Relaxed structures from a DFT study of the reaction Al(C2H5)3* → Al(C2H5)2* + C2H5* on Al/Ir-terminated IrAl(110) precovered with 2.9 CH2CHCH2 per nm²

They can include metastable forms and reference structures, such as a clean host or a free molecule. Learned potentials proposed many of the starting structures, and made any amorphous part.

A slab (Al32C9H15Ir32), relaxed in rev-vdW-DF2 with the first 32 atoms held:
88
Lattice="10.4141 0 0 -3.4714 9.8185 0 0 0 25" pbc="T T F"
Ir 0.868 1.227 6
Al 3.471 1.227 6
Ir 6.075 1.227 6
Al 8.678 1.227 6
Al 0 3.682 6
Ir 2.603 3.682 6
Al 5.207 3.682 6
Ir 7.81 3.682 6
Ir -0.868 6.136 6
Al 1.736 6.136 6
Ir 4.339 6.136 6
Al 6.943 6.136 6
Al -1.736 8.591 6
Ir 0.868 8.591 6
Al 3.471 8.591 6
Ir 6.075 8.591 6
Al 0 0 8.126
Ir 2.603 0 8.126
Al 5.207 0 8.126
Ir 7.81 0 8.126
Ir -0.868 2.455 8.126
Al 1.736 2.455 8.126
Ir 4.339 2.455 8.126
Al 6.943 2.455 8.126
Al -1.736 4.909 8.126
Ir 0.868 4.909 8.126
Al 3.471 4.909 8.126
Ir 6.075 4.909 8.126
Ir -2.603 7.364 8.126
Al 0 7.364 8.126
Ir 2.603 7.364 8.126
Al 5.207 7.364 8.126
Ir 0.817 1.233 10.22
Ir 5.996 1.25 10.224
Ir 2.632 3.669 10.21
Ir 7.842 3.661 10.218
Ir 4.394 6.131 10.213
Ir -0.857 6.151 10.231
Ir 0.827 8.628 10.212
Al 3.459 8.594 10.237
Ir 6.105 8.562 10.225
Al 3.441 1.236 10.315
Al 8.636 1.216 10.289
Al 0.014 3.7 10.286
Al 5.218 3.697 10.29
Al 6.956 6.128 10.314
Al 1.754 6.151 10.283
Al -1.744 8.587 10.289
Al 1.634 2.405 12.321
Al 6.829 2.369 12.346
Al -1.681 4.987 12.333
Al 3.504 5.033 12.338
Ir 2.637 7.427 12.271
Ir 4.25 9.777 12.271
Al 10.281 0.023 12.363
Ir 9.464 2.491 12.443
Ir 0.91 4.901 12.358
Ir 6.12 4.858 12.376
Al 0.094 7.353 12.432
Ir -0.927 9.767 12.392
Al 5.146 0.008 12.542
Ir 4.217 2.536 12.466
Al 5.198 7.346 12.528
Ir -2.592 7.411 12.476
C 8.593 3.597 14.243
C 7.097 3.851 14.204
C 1.897 4.079 14.249
C 3.377 3.745 14.269
H 6.598 2.903 14.492
H -1.222 4.474 14.538
H 4.01 4.616 14.51
C -2.544 8.464 14.495
C -1.542 9.569 14.475
C 9.211 2.341 14.597
C 3.988 2.492 14.627
H 1.326 3.209 14.618
C -2.142 7.097 14.597
H 6.858 8.716 14.838
H 1.501 0.674 14.891
H 8.551 1.51 14.866
H 1.704 4.911 14.942
H -1.093 6.9 14.857
H 3.337 1.682 14.956
H 6.797 4.567 14.984
H 7.569 6.394 15.046
H -0.642 9.305 15.051
H -0.284 2.376 15.187
H 4.925 2.537 15.19
